1. NiPd₂V (#123): DFT-r2SCAN E_form -0.1 eV per atom
2. Pt3Ni2In (P4/mmm): DFT-r2SCAN E_form -0.2 eV per atom
3. BiF₅Ge (#15): vdW-DF3-opt1 (remark: doubtful: it includes the strain energy of another functional's geometry) E_form -2.3 eV per atom
4. ordered BeHg₀.₅Zn₀.₅S₂ (#156): DFT-HSE06 E_form -0.8 eV per atom